Computed values

Compound, Symmetry, Theory, Remark, Result
orthorhombic TlNbO2Cl2, Amm2, HSE, -, computed E_gap 3.3 eV
trigonal DyTaN2Se, P3m1, HSE, 4f levels left out, computed minimum direct band gap 2.52 eV